First-principles data

Crystal  Space group  System  Functional  Remark  Result
La5Ru2Zn  Fmmm  -  r²SCAN+D3(BJ)  -  density of states within about 0.4 eV of the Fermi level 0.916 states/eV per atom
ScCoBN  P4/nmm  Bi substituting for Sc, 1 in 8  optB86b-vdW  -  density of states within about 0.4 eV of the Fermi level 0.348 states/eV per atom
Ga2AlN2As  Imm2  In substituting for Al, 1 in 5  GGA-PBEsol  -  density of states within about 0.4 eV of the Fermi level 0.110 states/eV per atom
Ba2SrAlO  P4/mmm  -  PBEsol+D3  -  density of states within about 0.4 eV of the Fermi level 0.660 states/eV per atom
NiAg2Zn5  I4/mmm  neutral Zn vacancy (12-fold site), 32-atom cell  r²SCAN+rVV10  -  density of states within about 0.4 eV of the Fermi level 0.259 states/eV per atom
D019 MoIr3  -  Zr substituting for Ir, 8.33% Zr  GGA-PBEsol  -  density of states within about 0.4 eV of the Fermi level 0.671 states/eV per atom
Ta3MoC4  Pm-3m  -  MS-B86bl  -  density of states within about 0.4 eV of the Fermi level 0.399 states/eV per atom
WC-type ZrSe  P-6m2  neutral Se-on-Zr antisite, 54-atom cell  r²SCAN  -  density of states within about 0.4 eV of the Fermi level 0.251 states/eV per atom
Hf6CN5  P2/m  neutral C antisite on the N site (site 3 of 3), 24-atom cell  LDA  -  density of states within about 0.4 eV of the Fermi level 0.230 states/eV per atom
SrHfPd2  P4/mmm  -  GGA-PBEsol  -  density of states within about 0.4 eV of the Fermi level 0.585 states/eV per atom
Zr3Ir  Pm-3n  -  GGA-PBEsol  -  density of states within about 0.4 eV of the Fermi level 1.181 states/eV per atom
LaPtPdIn  P-6m2  -  WC  -  density of states within about 0.4 eV of the Fermi level 0.486 states/eV per atom
V5Si3  P63/mcm  Ti substituting for V (15-fold site), 1 in 20  r²SCAN+rVV10  doubtful  density of states within about 0.4 eV of the Fermi level 0.695 states/eV per atom
Y4Rh3Pd  P4/mmm  Ni substituting for Rh (site 3 of 3), 1 in 12  r²SCAN  -  density of states within about 0.4 eV of the Fermi level 0.509 states/eV per atom
D03-ordered triiron aluminide  -  Pt substituting for Fe (next to 4 Al and 4 Fe), 8.33% Pt  rVV10  -  density of states within about 0.4 eV of the Fermi level 0.867 states/eV per atom; spin polarisation near the Fermi level -25.26 %; net spin moment of the cell 22.18 μB; largest spin moment on one atom 2.461 μB
IrCoCu2Al6  P3m1  Ni substituting for Cu (next to 8 Al and 3 Co), 25% Ni  HSE06  -  density of states within about 0.4 eV of the Fermi level 0.246 states/eV per atom